CTe2 [P42/mnm] by r2SCAN+D3(BJ) → average volume per atom 36.4 Å³/atom
In2Ga5PSb6 [R3m], +3.6% uniaxial strain along [0001] by GGA-PBEsol → average volume per atom 29.6 Å³/atom
Ba2GaNbO6 [P4/mmm], -1.6% uniaxial strain along [100] by DD-RSH-CAM → theoretical minimum direct energy gap 3.498 eV
NbV5 [Cmmm] by GGA-PBEsol → density ρ 6.993 g cm⁻³, mean NN distance 2.531 Å, cell length a 4.266 Å, unit-cell parameter b 12.83 Å, unit-cell edge length c 3.015 Å, average nearest-neighbor distance at the 14-coordinate Nb site 2.822 Å
Ti3V3Ge5 [C2/m] by GGA-PBE → total magnetic moment per atom 0.00 μ_B/atom
BI3 [P63/m], at 4 GPa by TASK → theoretical minimum direct energy gap 3.144 eV
BaLi4Y4 [I4/mmm] by GGA-PBEsol → E_form 0.29 eV per atom
C14H22CuN4 [P-1] by HSE06+D3(BJ) (remark: doubtful: the cell isn't fully relaxed) → softest optical mode frequency at q = 0 (negative if unstable) -31.01 cm^-1
Ni2AgCu6Sn3 [Imm2] by SevenNet-0 (machine-learned potential) → softest optical mode frequency at q = 0 (negative if unstable) 44.10 cm^-1
Ga3AlN2As2 [P3m1] by GGA-PBEsol → average volume per atom 16.3 Å³/atom
HfV3O8 [C2/m] by r²SCAN → density ρ 6.093 g cm⁻³, mean NN distance 1.930 Å, cell length a 9.108 Å, unit-cell parameter b 6.000 Å, unit-cell edge length c 4.582 Å, conventional unit-cell parameter β 90.70 °
NaLi2AcP2 [P-3m1], +0.8% uniaxial strain along [0001] by HSE → theoretical minimum direct energy gap 1.845 eV, median of the optical transition energies 4.839 eV, elastic strain energy 0.305 meV per atom, uniaxial normal stress (compression negative) 0.724 GPa
W2ReTe4Se2 [P3m1] by MS-PBEl (remark: doubtful: it includes the strain energy of another functional's geometry) → E_form -0.04 eV per atom
Sc6Ru4FeCo [P4/mmm], +3% uniaxial strain along [100] by r²SCAN → average DOS within approximately ±0.4 eV of the Fermi level 0.682 states/eV per atom, spin polarization P close to the Fermi level -29.15 %, maximum atom-resolved spin moment 2.722 μB
CaMgTi4O8 [Amm2] by r²SCAN → E_form -3.14 eV per atom
half-Heusler TiPtGe, +1.2% biaxial strain in the (110) plane by MS2 (remark: doubtful) → CBM effective mass 0.57 m_e